Computed values

compound	symmetry	functional	result
Lu2AlGaO6	Cm	DFT (PBEsol)	average electron effective mass 0.37 m_e
BaPbHfZrO6	Pmmm, No. 47	revPBE	cell volume per atom 15.0 A^3/atom